DFT results

hexagonal BeY3CrS7 (P63) was studied in TASK (remark: not the ground state), where its maximum local spin moment equals 3.267 μ_B.

Within DFT (r2SCAN), Ti_Na^× in trigonal Na2TiF6 (P-31m) (27-atom simulation cell) (remark: doubtful: the run may have ended in a false, metastable or unconverged electronic or spin state) is found to have a maximum local spin moment of 0.896 μ_B.

The (010) facet of monoclinic KRuO3 (P21/c) (8.2 Å thick) was studied in N12-SX (remark: doubtful: the cells may be in different spin or electronic states, so their differences needn't come from the stated change), where its maximum local spin moment equals 0.610 μ_B.

Within DFT (r2SCAN), the (100) surface of YCo2P2 (P4/nmm) (7.7 Å film) (remark: doubtful) is found to have a maximum local spin moment of 0.143 μ_B.

Within PBEsol+SOC, TbAgTe2 (P-421m) (remark: not the ground state) is found to have a maximum local spin moment of 5.644 μ_B and a maximum magnitude of the site-projected orbital moment of 1.838 μ_B.

The (11-20) facet of rhombohedral Cr2GaN (R3m) (8.5 Å thick) was studied in DFT-PBEsol (remark: doubtful: differences from other cells or methods may come from unequal k-meshes, smearings or other settings), where its maximum local spin moment equals 1.766 μ_B.

The (001) facet of orthorhombic EuH2 (Pnma) (3.5 Å thick) was studied in DFT (r2SCAN), where its maximum local spin moment equals 6.536 μ_B.

ZrVF6 (I4/mmm) was studied in DFT (r2SCAN), where its maximum local spin moment equals 2.650 μ_B.

Ru_Nb in monoclinic GdNbO4 (C2/c) (1/4 substitution) was studied in LDA+U, where its maximum local spin moment equals 6.862 μ_B.

monoclinic Cs4RuO4 (C2/m) was studied in BEEF-vdW, where its maximum local spin moment equals 1.277 μ_B.

Measurements on RbFeS2 (C2/c) find an ordered moment of 1.83 μB (for Fe, moment slightly tilted from chain axis). Within DFT (LDA), orthorhombic RbFeS2 (Immm) is found to have a maximum local spin moment of 3.034 μ_B.

Within HISS, the (100) surface of Tl2MnSiSe4 (I-42m) (4.0 Å film) (remark: not the ground state) is found to have a maximum local spin moment of 4.607 μ_B.

Ba_Lu in cubic LuF3 (Pm-3m) (1/8 substitution) was studied in DFT (r2SCAN), where its maximum local spin moment equals 0.118 μ_B.

hexagonal AgCuFe2O4 (P-6m2) was studied in DFT (r2SCAN), where its maximum local spin moment equals 4.053 μ_B.

The (100) surface of FeNi5Ga2 (I4/mmm) (3.7 Å film) was studied in hybrid DFT (HSE06), where its maximum local spin moment equals 3.357 μ_B.

The (100) surface of Nb4CrN5 (I4/m) (3.4 Å film) was studied in hybrid DFT (HSE06) (remark: doubtful: the result may have an error that comes from the set-up or the analysis), where its maximum local spin moment equals 2.933 μ_B.

K2CrOF5 (C2/c) was studied in LDA+U, where its maximum local spin moment equals 1.099 μ_B.

Within PBEsol+SOC, the (110) facet of tetragonal Zr2FeIn (P4/mmm) (6.7 Å thick) (remark: doubtful) is found to have a maximum local spin moment of 0.438 μ_B.

The (001) surface of Gd2S3 (Pnma) (22.6 Å film) was studied in DFT (r2SCAN), where its maximum local spin moment equals 6.787 μ_B.

tetragonal CaCoF4 (I41/a) was studied in hybrid DFT (HSE06), where its maximum local spin moment equals 2.688 μ_B.

cubic FrMnF3 (Pm-3m) was studied in PBEsol+U, where its maximum local spin moment equals 4.678 μ_B.

Within DFT-PBEsol, the (11-20) facet of hexagonal CsNiBr3 (P63/mmc) (7.4 Å thick) is found to have a maximum local spin moment of 1.370 μ_B.

The (11-20) facet of trigonal CoSb2O6 (P-31m) (10.4 Å thick) was studied in DFT-PBEsol (remark: not the ground state), where its maximum local spin moment equals 2.613 μ_B.

Within rSCAN, trigonal BaOsTeO6 (P312) is found to have a maximum local spin moment of 1.557 μ_B.